## Mn3Fe2Co, (010)-oriented film, around 8 Å in thickness, indices relative to the ordered structure's axes
GGA-PBEsol results
remark: doubtful
density of states within about 0.2 eV of the Fermi level: 1.350 states/eV per atom
spin polarisation near the Fermi level: 13.67 %
largest spin moment on one atom: 3.068 μB